First-principles data

wurtzite AlN in P63mc, Hf on Al's site next to O on N's site, charge -1, spin 1/2, about Cs symmetry, nucleus: Al with 3 N at 1.94 to 1.96 Å, 2.7 Å from the atom with the most spin | DFT-HSE06 (remark: the isotropic part lacks core polarization) | ²⁷Al principal hyperfine constant Aii (smallest in magnitude): -82.4 MHz | principal ²⁷Al hyperfine coupling of second-largest magnitude: -94.2 MHz | largest-magnitude principal component of A(²⁷Al): -107 MHz